First-principles data

HSE06 with spin–orbit coupling predicts that conduction-band electrons in rhombohedral LiSr3TaO6 (space group R-3c, rhombohedral) has a highest power factor over relaxation time (300 K) of 17 ×10¹⁰ W/(m K² s), a highest power factor over relaxation time (600 K) of 30 ×10¹⁰ W/(m K² s) and a highest power factor over relaxation time (900 K) of 34 ×10¹⁰ W/(m K² s).
r2SCAN with spin–orbit coupling predicts that p-type carriers in trigonal TlScMo2O8 (space group P-3m1, trigonal) has a highest power factor over relaxation time (300 K) of 15 ×10¹⁰ W/(m K² s), a highest power factor over relaxation time (600 K) of 24 ×10¹⁰ W/(m K² s) and a highest power factor over relaxation time (900 K) of 30 ×10¹⁰ W/(m K² s).
HSE06 with spin–orbit coupling gives holes in Sc2S3 (space group Fddd) a highest power factor over relaxation time (with a coefficient of at least 100 microvolt per K, 300 K) of 7.4 ×10¹⁰ W/(m K² s).
r2SCAN with spin–orbit coupling gives conduction-band electrons in rhombohedral Sb2S3 (space group R-3m, rhombohedral) (remark: The undoped crystal's own electrons and holes change the coefficient by 10 μV/K or more up to 10¹⁸ per cm³ at 600 K and up to 10¹⁹ at 900 K, and the second set's often at heavier doping and lower temperature too. Those values hang on the gap, and on giving electrons and holes the same relaxation time. r2SCAN usually makes a gap too narrow. HSE06 gives these bands a gap of 0.70 eV) a highest power factor over relaxation time (300 K) of 3.7 ×10¹⁰ W/(m K² s), a highest power factor over relaxation time (600 K) of 9.3 ×10¹⁰ W/(m K² s) and a highest power factor over relaxation time (900 K) of 27 ×10¹⁰ W/(m K² s).
r2SCAN with spin–orbit coupling predicts that p-type carriers in hexagonal BaCaAs2 (space group P-62m, hexagonal) (remark: The undoped crystal's own electrons and holes change the coefficient by 10 μV/K or more up to 10¹⁹ per cm³ at 300 K, up to 10²⁰ at 600 K and up to 10²⁰ at 900 K, and the second set's often at heavier doping and lower temperature too. Those values, of which some even have their sign reversed, hang on the gap, and on giving electrons and holes the same relaxation time. r2SCAN usually makes a gap too narrow. HSE06 gives these bands a gap of 0.46 eV) has a highest power factor over relaxation time (300 K) of 4.4 ×10¹⁰ W/(m K² s), a highest power factor over relaxation time (600 K) of 13 ×10¹⁰ W/(m K² s) and a highest power factor over relaxation time (900 K) of 16 ×10¹⁰ W/(m K² s).
HSE06 with spin–orbit coupling gives conduction-band electrons in cubic GaAl3As4 (space group P-43m, cubic) a highest power factor over relaxation time (with a coefficient of at least 100 microvolt per K, 300 K) of 5.6 ×10¹⁰ W/(m K² s), a highest power factor over relaxation time (with a coefficient of at least 100 microvolt per K, 600 K) of 29 ×10¹⁰ W/(m K² s) and a highest power factor over relaxation time (with a coefficient of at least 100 microvolt per K, 900 K) of 60 ×10¹⁰ W/(m K² s).
hybrid DFT (HSE06) predicts that holes in LiPrGe (space group P-62m) has a highest power factor over relaxation time (with a coefficient of at least 100 microvolt per K, 600 K) of 38 ×10¹⁰ W/(m K² s).
HSE06 with spin–orbit coupling predicts that conduction-band electrons in triclinic Ag2AsPSe4 (space group P1, triclinic) has a highest power factor over relaxation time (300 K) of 15 ×10¹⁰ W/(m K² s), a highest power factor over relaxation time (600 K) of 38 ×10¹⁰ W/(m K² s) and a highest power factor over relaxation time (900 K) of 52 ×10¹⁰ W/(m K² s).